First-principles data

| formula | case | functional | remark | result |
|---|---|---|---|---|
| Zr dopant on the interfacial Ni site of the NiSi(101)/Si(111) contact | 0.97 x 10^14 cm^-2 | DFT-r2SCAN | another sort of site lies lower; an idealized interface; this method failed its lab check | energy of segregation to the interface from within NiSi -2.75 eV; ΔSBH for electrons (doped − undoped) 0.06 eV |
| interstitial Br at the GaP/Si(001) interface | 0.84 x 10^14 cm^-2 | DFT-r2SCAN | - | E$_{seg}$ (from bulk Si) -0.08 eV; energy of segregation to the interface from within GaP -0.71 eV |
| chlorine in an interstitial site at the interface of a NiSi$_{2}$(111) film on Si(111) with type-A orientation | 1.95 x 10^14 cm^-2 | DFT-r2SCAN | another sort of site lies lower; an idealized interface; this method failed its lab check | E$_{seg}$ (from bulk Si) -0.51 eV; energy of segregation to the interface from within NiSi$_{2}$ -3.22 eV; E(impurity in NiSi$_{2}$) − E(impurity in Si) 2.72 eV |